Simulation summary

## amorphous HfO2 with 6.7 OH per nm², Cl atom (bonded to Si; one of 2 alike) of intact adsorbed SiCl2, coverage 0.84 per nm²
PBEsol ΔSCF on r2SCAN+rVV10 geometries results
remark: its lab check passed, but had no case like this; one small patch, and a learned potential made the glass; a bond of the surface opens
Cl 2p3/2 core ionization energy (relative to the vacuum level of the surface with no adsorbate, calibrated using one experimental peak): 202.94 eV